Simulation summary

Compound	System	Functional	Remark	log10 of the unblocked reaction probability per gas-surface encounter at 300 °C (no blocking by the layer)
reaction Rh(EtCp)(cod)* → Rh(cyclo[C(CHCH3)CHCHCHCH])(cod)* + H* on Rh(211) precovered with 7.9 NH per nm²	1.78 nm² cell, cod: 1,5-cyclooctadiene	harmonic transition-state theory on optB88-vdW//rev-vdW-DF2	the same calculation in rev-vdW-DF2 missed its lab check on clean surfaces' barriers; any barrier to entering the layer is left out; may be too fast, as any rise to the separated fragments isn't counted	-2.2
reaction Ru(EtCp)2* → Ru(cyclo[C(CH2CH3)CCHCHCH])(EtCp)* + H* on Ru(10-15) precovered with 5.9 CO per nm²	supercell area of 1.69 nm²	harmonic transition-state theory on optB88-vdW//rev-vdW-DF2	the same calculation in rev-vdW-DF2 missed its lab check on clean surfaces' barriers; the barrier may be too low, as DFT didn't follow the whole path; any barrier to entering the layer is left out; may be too fast, as any rise to the separated fragments isn't counted	0.0